Simulation summary

When a regular Ge-Ge bond near the interface of GeO2 on Ge(001) (model 2) (0.0 Å into the Ge from interface 1, total charge 0, reaction: Ge-Ge + H2O → Ge-OH + H-Ge) is calculated with r2SCAN (remark: one path at one site in one model; the bonds that change differ from those named; only H's modes are counted, with one too many at the saddle; not checked against measurements), the zero-point energy contribution to the forward reaction barrier for hydrogen (¹H) is -0.143 eV, the ZPE correction to the forward barrier (D) is -0.101 eV, the ZPVE correction to the reverse reaction barrier with H is -0.036 eV, the ΔE_ZPE,rev (D) is -0.025 eV, the ZPE correction to the reaction energy (H) is -0.107 eV and the zero-point vibrational energy (ZPVE) correction to the energy of reaction, deuterium case is -0.076 eV. When a near-interface Ga dangling bond backed by three N, SiO2 on the polar faces of Al0.25Ga0.75N (0.6 Å into the Al0.25Ga0.75N from interface 1, the metal face, (0001), of Al0.25Ga0.75N against SiO2, total charge 0, reaction: among the atoms of Ga• + HF, a step that breaks F-H and forms Al-F and O-H) is calculated with r2SCAN (remark: one path at one site in one model; a more direct path may be much lower; an end point may not be fully relaxed; a doubtful saddle; no saddle lies above both ends; more than one step, with one saddle converged; the path dips below its end; only H's modes are counted; not checked against measurements), the zero-point energy contribution to the forward reaction barrier for hydrogen (¹H) is 0.000 eV, the ZPE correction to the forward barrier (D) is 0.000 eV, the ZPVE correction to the reverse reaction barrier with H is -0.005 eV, the ΔE_ZPE,rev (D) is -0.004 eV, the ZPE correction to the reaction energy (H) is 0.005 eV and the zero-point vibrational energy (ZPVE) correction to the energy of reaction, deuterium case is 0.004 eV. When a Ge_2Si≡Ge• centre near the interface of SiO2 on relaxed Si0.25Ge0.75(001) (0.5 Å into the Si0.25Ge0.75 from interface 2, total charge 0, reaction: Ge• + HF → Ge-F + H) is calculated with r2SCAN (remark: one path at one site in one model; a route with other bond changes is lower; only H's modes are counted; not checked against measurements), the zero-point energy contribution to the forward reaction barrier for hydrogen (¹H) is -0.270 eV, the ZPE correction to the forward barrier (D) is -0.191 eV, the ZPVE correction to the reverse reaction barrier with H is -0.013 eV, the ΔE_ZPE,rev (D) is -0.009 eV, the ZPE correction to the reaction energy (H) is -0.257 eV and the zero-point vibrational energy (ZPVE) correction to the energy of reaction, deuterium case is -0.182 eV. We ran rev-vdW-DF2 on the reaction RuCp2* → Ru(Cp)* + (Cp)* on Ru(0001) precovered with 10.1 O per nm² (periodic surface cell of 1.59 square nanometres) (remark: DFT didn't follow the whole path) and found that its zero-point energy correction to the forward activation energy is -0.05 eV. When a non-defective O atom near the SiO2/Si(110) interface (1.0 Å into the amorphous SiO2 from interface 2, total charge +1, reaction: H in a bond of the channel → H on the interface's O) is calculated with r2SCAN (remark: one path at one site in one model; only H's modes are counted; not checked against measurements), the zero-point energy contribution to the forward reaction barrier for hydrogen (¹H) is -0.073 eV, the ZPE correction to the forward barrier (D) is -0.051 eV, the ZPVE correction to the reverse reaction barrier with H is -0.157 eV, the ΔE_ZPE,rev (D) is -0.111 eV, the ZPE correction to the reaction energy (H) is 0.084 eV and the zero-point vibrational energy (ZPVE) correction to the energy of reaction, deuterium case is 0.059 eV.